Within r²SCAN with HSE06's shift, amorphous Si71Al23B6 oxide (remark: a learned potential made the glass) is found to have a theoretical optical band gap E$_g$ from the Tauc plot of 6.99 eV and a refractive index at 633 nm of 1.498.
amorphous Sb34Ge5Se56S5 was studied in r²SCAN with HSE06's shift (remark: a learned potential made the glass; this method failed a lab check: Tauc gap, between like materials), where its theoretical optical band gap E$_g$ from the Tauc plot equals 1.53 eV.